Calculated properties

compound & system & theory & remark & result \\
\hline
the gas-phase ligand exchange In(CH3)3 + Si2H6 → InH(CH3)2 + CH3SiH2SiH3 & - & transition-state theory with Eckart tunneling on ωB97M-V//ωB97X-D3(BJ) & not checked against measurements & log10 of the reaction probability per collision (100 °C, high-pressure limit) -22.7; log10 of the reaction probability per collision (200 °C, high-pressure limit) -19.2; log10 of the reaction probability per collision (300 °C, high-pressure limit) -16.8; log10 of the reaction probability per collision (400 °C, high-pressure limit) -15.1 \\
the gas-phase reaction HfCpCl3 + Si(NH2)4 → Hf(NHSi(NH2)3)Cl3 + CpH & second reactant: a molecular model of an amino group; surface modeled: silicon nitride & transition-state theory with Eckart tunneling on ωB97M-V//ωB97X-D3(BJ) & not checked against measurements; the pair has a much lower bound form, so the molecule may stay on the site instead; another of the model's groups binds in the highest saddle, which may lie too low & log10 of the reaction probability per collision (100 °C, high-pressure limit) -14.1; log10 of the reaction probability per collision (200 °C, high-pressure limit) -12.7; log10 of the reaction probability per collision (300 °C, high-pressure limit) -11.7; log10 of the reaction probability per collision (400 °C, high-pressure limit) -11.0 \\
SiH$_2$I$_2$ + Al(C$_2$H$_5$)$_3$ → SiHI$_2$CH$_2$CH$_3$ + AlH(C$_2$H$_5$)$_2$ (gas-phase ligand exchange) & - & transition-state theory with Eckart tunneling on ωB97M-V//ωB97X-D3(BJ) & not checked against measurements & log10 of the reaction probability per collision (100 °C, high-pressure limit) -15.2; log10 of the reaction probability per collision (200 °C, high-pressure limit) -13.5; log10 of the reaction probability per collision (300 °C, high-pressure limit) -12.3; log10 of the reaction probability per collision (400 °C, high-pressure limit) -11.5 \\
clean (110)-oriented NiAl surface & reaction Hf(NMe2)4 → C8H23HfN4* + H* (by C-H scission; Hf(NMe2)4 = tetrakis(dimethylamido)hafnium) at a full inhibitor layer of aniline (bound by aniline → C6H6N* + ½ H2; 4.3 per nm²), less one molecule per cell,, 0.92 nm² cell, gas at 10 Pa & transition-state theory on r2SCAN+rVV10 & not checked against measurements; with estimated vibrations & log10 of the reaction probability per collision (250 °C) -16.4 \\
NH$_2$/NH-terminated amorphous Si$_3$N$_4$ (4.3 NH$_2$/nm², 4.3 NH/nm²) & reaction N-H* + Hf(NMe2)4 → N-Hf(NMe2)3* + HNMe2 (Hf(NMe2)4 = tetrakis(dimethylamido)hafnium), 1.16 nm² cell, gas at 10 Pa & transition-state theory on HSE06-D3(BJ)//r2SCAN+rVV10 & r2SCAN+rVV10 missed its lab check on sticking probabilities; crowded by its periodic images; its edge-sharing tetrahedra may be unusually reactive; one patch of a glass that a learned potential made; the slab has a lower form & log10 of the reaction probability per collision (250 °C) -2.0 \\
gas-phase oxidative-addition reaction [Ir(acac)(CO)$_2$] + CH$_3$CH$_2$I → [Ir(C$_2$H$_5$)(acac)I(CO)$_2$] & acac: acetylacetonate & transition-state theory with Eckart tunneling on ωB97M-V//ωB97X-D3(BJ) & this method missed its lab check on rates; may be far slower at low pressure; backside and radical paths weren't searched & log10 of the reaction probability per collision (100 °C, high-pressure limit) -29.6; log10 of the reaction probability per collision (200 °C, high-pressure limit) -24.6; log10 of the reaction probability per collision (300 °C, high-pressure limit) -21.2; log10 of the reaction probability per collision (400 °C, high-pressure limit) -18.9 \\
bare Ru(0001) surface & reaction MoO2Cl2 → MoO2Cl* + Cl* at a full inhibitor layer of bis(dimethylamino)dimethylsilane (bound by SiMe2(NMe2)2 → SiC6H17N2* + ½ H2; 1.9 per nm²), less one molecule per cell,, 1.57 nm² cell, gas at 10 Pa & transition-state theory on r2SCAN+rVV10 & not checked against measurements; an upper limit; with estimated vibrations & log10 of the reaction probability per collision (400 °C) 0.0 \\
reaction of MoF$_5$ with HI to form MoF$_4$I and HF in the gas phase & - & transition-state theory with Eckart tunneling on ωB97M-V//ωB97X-D3(BJ) & this method missed its lab check on rates & log10 of the reaction probability per collision (100 °C, high-pressure limit) -6.7; log10 of the reaction probability per collision (200 °C, high-pressure limit) -6.2; log10 of the reaction probability per collision (300 °C, high-pressure limit) -5.8; log10 of the reaction probability per collision (400 °C, high-pressure limit) -5.5 \\
the gas-phase reaction Al(CH3CH(CH3)O)(CH3)2 + SiF(OH)(OSiH3)2 → Al(OSiF(OSiH3)2)(CH3CH(CH3)O)(CH3) + CH4 & second reactant: a molecular model of a silanol beside a fluoride; surface modeled: silica & transition-state theory with Eckart tunneling on ωB97M-V//ωB97X-D3(BJ) & not checked against measurements; overstated, as the saddle lies below the reactants & log10 of the reaction probability per collision (100 °C, high-pressure limit) -4.7; log10 of the reaction probability per collision (200 °C, high-pressure limit) -5.6; log10 of the reaction probability per collision (300 °C, high-pressure limit) -6.2; log10 of the reaction probability per collision (400 °C, high-pressure limit) -6.6 \\
gas-phase abstraction from WOCl$_4$ by atomic hydrogen to form WOCl$_3$ and HCl & - & transition-state theory with Eckart tunneling on ωB97M-V//ωB97X-D3(BJ) & not checked against measurements; strong spin-orbit coupling is left out & log10 of the reaction probability per collision (100 °C, high-pressure limit) -3.3; log10 of the reaction probability per collision (200 °C, high-pressure limit) -2.9; log10 of the reaction probability per collision (300 °C, high-pressure limit) -2.7; log10 of the reaction probability per collision (400 °C, high-pressure limit) -2.5 \\
the gas-phase silylation NbBr5 + SiH4 → Nb(SiH3)Br4 + HBr & - & transition-state theory with Eckart tunneling on ωB97M-V//ωB97X-D3(BJ) & not checked against measurements & log10 of the reaction probability per collision (100 °C, high-pressure limit) -19.5; log10 of the reaction probability per collision (200 °C, high-pressure limit) -16.2; log10 of the reaction probability per collision (300 °C, high-pressure limit) -14.0; log10 of the reaction probability per collision (400 °C, high-pressure limit) -12.4 \\
gas-phase ligand exchange Cu(Me-amd) + Al(CH3)3 → Cu(CH3) + Al(Me-amd)(CH3)2 & Me-amd: N,N'-dimethylacetamidinate & transition-state theory with Eckart tunneling on ωB97M-V//ωB97X-D3(BJ) & not checked against measurements; in ωB97M-V at 300 °C it's limited by collisions, so only an upper bound; overstated, as the saddle lies below the reactants & log10 of the reaction probability per collision (100 °C, high-pressure limit) 0.0; log10 of the reaction probability per collision (200 °C, high-pressure limit) 0.0; log10 of the reaction probability per collision (300 °C, high-pressure limit) 0.0; log10 of the reaction probability per collision (400 °C, high-pressure limit) 0.0 \\
bare TiN(100) & reaction C5H7O2* + H2O → Hacac + OH* at a full inhibitor layer of acetylacetone (enol) (bound by Hacac → C5H7O2* + ½ H2; 3.4 per nm²), 1.78 nm² cell, gas at 10 Pa & transition-state theory on optB88-vdW//r2SCAN+rVV10 & r2SCAN+rVV10 missed its lab check on layers' densities and losses; no saddle was found & log10 of the reaction probability per collision (250 °C) -6.1 \\
gas-phase ligand exchange MoH2Cp2 + BCl3 → MoHCp2Cl + BHCl2 & - & transition-state theory with Eckart tunneling on ωB97M-V//ωB97X-D3(BJ) & not checked against measurements & log10 of the reaction probability per collision (100 °C, high-pressure limit) -11.0; log10 of the reaction probability per collision (200 °C, high-pressure limit) -10.0; log10 of the reaction probability per collision (300 °C, high-pressure limit) -9.3; log10 of the reaction probability per collision (400 °C, high-pressure limit) -8.8 \\
a-SiO$_2$ with a surface OH coverage of 4.1 per nm² & reaction [C4H12NSi]* + Mo(C6H6)2 → [C4H12NSi]Mo(C6H6)* + C6H6 at a full inhibitor layer of bis(dimethylamino)dimethylsilane (bound by SiMe2(NMe2)2 + H* → SiC4H12N* + C2H7N; 2.1 per nm²), 1.45 nm² cell, gas at 10 Pa & transition-state theory on optB88-vdW//r2SCAN+rVV10 & not checked against measurements; a structure isn't fully relaxed; from a constrained structure, not a true saddle; one patch of a glass that a learned potential made; the slab has a lower form; with estimated vibrations & log10 of the reaction probability per collision (250 °C) -18.4 \\
a-TiO$_2$ with a surface OH coverage of 4.1 per nm² & reaction [C4H9S]* + MoO2Cl2 → Cl* + [C4H9S]MoO2Cl at a full inhibitor layer of butanethiol (bound by BuSH + OH* → C4H9S* + H2O; 2.7 per nm²), less one molecule per cell,, 1.46 nm² cell, gas at 10 Pa & transition-state theory on optB88-vdW//r2SCAN+rVV10 & not checked against measurements; no saddle was found; one patch of a glass that a learned potential made; the products lie above the transition state; with estimated vibrations & log10 of the reaction probability per collision (400 °C) 0.0 \\
amorphous HfO2 with 6.7 OH per nm² & reaction OH* + CF3COOH → O2CCF3* + H2O, 1.19 nm² cell, gas at 10 Pa & transition-state theory on rev-vdW-DF2//r2SCAN+rVV10 & this method missed its lab check on sticking probabilities; an upper limit; no saddle was found; one patch of a glass that a learned potential made; with estimated vibrations & log10 of the reaction probability per collision (250 °C) 0.0 \\
Cu2O(100) with 5.6 bridging OH per nm² (a model of copper's native oxide) & reaction [C6H6N]* + MoCl5 → Cl* + [C6H6N]MoCl4 at a full inhibitor layer of aniline (bound by aniline + OH* → C6H6N* + H2O; 4.2 per nm²), 1.43 nm² cell, gas at 10 Pa & transition-state theory on r2SCAN+rVV10 & not checked against measurements; a surface atom is drawn up, over an unknown barrier; from a constrained structure, not a true saddle; its electronic state is in doubt; with estimated vibrations & log10 of the reaction probability per collision (400 °C) -11.4 \\
amorphous Al2O3 with 7.2 OH per nm² & reaction [C6H6N]* + Mo(C6H6)2 → [C6H6N]Mo(C6H6)* + C6H6 at a full inhibitor layer of aniline (bound by aniline + OH* → C6H6N* + H2O; 4.5 per nm²), less one molecule per cell,, 1.11 nm² cell, gas at 10 Pa & transition-state theory on HSE06-D3(BJ)//r2SCAN+rVV10 & not checked against measurements; a structure isn't fully relaxed; from a constrained structure, not a true saddle; one patch of a glass that a learned potential made; the slab has a lower form; the true top may be higher; with estimated vibrations & log10 of the reaction probability per collision (250 °C) -22.6 \\
SiCl$_4$ + AlI$_3$ → SiCl$_3$I + AlClI$_2$ (gas-phase ligand exchange) & - & transition-state theory with Eckart tunneling on ωB97M-V//ωB97X-D3(BJ) & not checked against measurements & log10 of the reaction probability per collision (100 °C, high-pressure limit) -16.0; log10 of the reaction probability per collision (200 °C, high-pressure limit) -13.8; log10 of the reaction probability per collision (300 °C, high-pressure limit) -12.4; log10 of the reaction probability per collision (400 °C, high-pressure limit) -11.4 \\
the gas-phase ligand exchange MoOF4 + Al(CH3)3 → MoO(CH3)F3 + Al(CH3)2F & - & transition-state theory with Eckart tunneling on ωB97M-V//ωB97X-D3(BJ) & not checked against measurements; overstated, as the saddle lies below the reactants & log10 of the reaction probability per collision (100 °C, high-pressure limit) 0.0; log10 of the reaction probability per collision (200 °C, high-pressure limit) -0.1; log10 of the reaction probability per collision (300 °C, high-pressure limit) -0.6; log10 of the reaction probability per collision (400 °C, high-pressure limit) -1.2 \\
bare W(110) & reaction CoCp2 → C10H9Co* + H* (by C-H scission; CoCp2 = bis(cyclopentadienyl)cobalt), 1.13 nm² cell, gas at 10 Pa & transition-state theory on r2SCAN+rVV10 & this method missed its lab check on sticking probabilities & log10 of the reaction probability per collision (250 °C) 0.0 \\
clean (001) surface of C54-TiSi$_2$ & reaction MoO2Cl2 → MoO2Cl* + Cl* at a full inhibitor layer of trimethoxy(propyl)silane (bound by Si(nPr)(OMe)3 → SiC5H13O2* + CH3O*; 1.3 per nm²), less one molecule per cell,, 1.57 nm² cell, gas at 10 Pa & transition-state theory on rev-vdW-DF2//r2SCAN+rVV10 & not checked against measurements; an upper limit; the inhibitors move aside, over an unknown barrier; the slab has a lower form; with estimated vibrations & log10 of the reaction probability per collision (400 °C) 0.0 \\
gas-phase oxidative addition Ru(dmbd)(CO)2 + CH3OH → RuH(CH3O)(dmbd)(CO)2 & dmbd: 2,3-dimethylbutadiene & transition-state theory with Eckart tunneling on ωB97M-V//ωB97X-D3(BJ) & this method missed its lab check on rates; part of the path wasn't followed, so the barrier may be higher; may be far slower at low pressure & log10 of the reaction probability per collision (100 °C, high-pressure limit) -16.8; log10 of the reaction probability per collision (200 °C, high-pressure limit) -14.6; log10 of the reaction probability per collision (300 °C, high-pressure limit) -13.0; log10 of the reaction probability per collision (400 °C, high-pressure limit) -11.9 \\